crystal  case  functional  remark  formation energy in charge state -1 [eV]
F_i in a-In-Ga-Zn-O (In:Ga:Zn = 2:1:3)  fluoride site at q = -1, bond lengths F–Zn 1.94 Å and F–In 2.35 Å, E_F at the CBM, referenced to ½F2  HSE06 (relaxed in HSE06)  a learned potential made the glass; not checked against measurements; one site in one model  -2.83